Mg3Y6Cu2Ni (Cmmm) was studied in vdW-DF3-opt2, where its density of states within about 0.4 eV of the Fermi energy equals 0.862 states/eV per atom. Within vdW-DF-cx, Hf4AgCu (P4/mmm) is found to have a density of states within about 0.4 eV of the Fermi energy of 0.575 states/eV per atom. niobium(III) nitride (Pm-3m) was studied in r²SCAN, where its density of states within about 0.4 eV of the Fermi energy equals 0.698 states/eV per atom. Within PBEsol, TiCoGe (P-6m2) is found to have a density of states within about 0.4 eV of the Fermi energy of 0.817 states/eV per atom, a spin polarisation near the Fermi level of 1.39 %, a highest phonon frequency at q = 0 for the cell used in the calculation of 312.7 cm^-1 and a largest single-site spin moment (m_max) of 0.173 μB. Ca6MgCd3In2 (I4mm) was studied in PBEsol, where its density of states within about 0.4 eV of the Fermi energy equals 0.604 states/eV per atom and its highest phonon frequency at q = 0 for the cell used in the calculation equals 208.6 cm^-1. Within HSE06, PbSi5C4Ge2 (P3m1) is found to have a density of states within about 0.4 eV of the Fermi energy of 0.101 states/eV per atom. ZrV5Au2 (P-4m2) was studied in HSE06, where its density of states within about 0.4 eV of the Fermi energy equals 0.797 states/eV per atom, its highest phonon frequency at q = 0 for the cell used in the calculation equals 315.2 cm^-1 and its formation energy referenced to the Pm-3n phases of V3Au and Zr3Au equals 84.83 meV/atom. ordered Hf0.5Ti0.5Te3 (Pm) was studied in r2SCAN+D3(BJ), where its density of states within about 0.4 eV of the Fermi energy equals 0.285 states/eV per atom, its highest phonon frequency at q = 0 for the cell used in the calculation equals 258.7 cm^-1 and its formation energy referenced to the P21/m phases of HfTe3 and TiTe3 equals 3.780 meV/atom. Zr8Pt2AgAu (I4/mmm) (biaxial ε∥ = -1.6%, (100) plane) was studied in LDA, where its density of states within about 0.4 eV of the Fermi energy equals 0.671 states/eV per atom. Y2MnRe3Al4C2 (Fmmm) (in the unit cell of Y2MnFe3Al4C2) was studied in vdW-DF-cx, where its density of states within about 0.4 eV of the Fermi energy equals 0.519 states/eV per atom, its spin polarisation near the Fermi level equals -2.37 % and its largest single-site spin moment (m_max) equals 1.065 μB. Within optB88-vdW, PtPdAgIn (Cmm2) is found to have a density of states within about 0.4 eV of the Fermi energy of 0.296 states/eV per atom. Within PBEsol, Mn2PtNi9 (P-3m1) is found to have a density of states within about 0.4 eV of the Fermi energy of 1.302 states/eV per atom, a spin polarisation near the Fermi level of -14.57 %, a polycrystalline shear modulus in the Voigt-Reuss-Hill approximation of 100.0 GPa, a Young's modulus E in the Hill approximation of 258.6 GPa, a highest phonon frequency at q = 0 for the cell used in the calculation of 292.3 cm^-1 and a largest single-site spin moment (m_max) of 3.213 μB. MgInZr8Ag2 (I4/mmm) (on the lattice of MgInZr8Cu2) was studied in optB88-vdW, where its density of states within about 0.4 eV of the Fermi energy equals 0.872 states/eV per atom. Within optB88-vdW, Si5C3Ge2 (Imm2) is found to have a density of states within about 0.4 eV of the Fermi energy of 0.169 states/eV per atom. CdHgTl2Cl2 (P-4m2) was studied in r²SCAN (remark: doubtful), where its density of states within about 0.4 eV of the Fermi energy equals 0.080 states/eV per atom. Ga7AlN5As3 (P3m1) (-4.5% biaxial strain in the (0001) plane, other dimensions held) was studied in PBEsol, where its density of states within about 0.4 eV of the Fermi energy equals 0.110 states/eV per atom, its energy relative to the unstrained structure equals 57.79 meV/atom and its ⟨σ∥⟩ (tension positive) equals -15.19 GPa.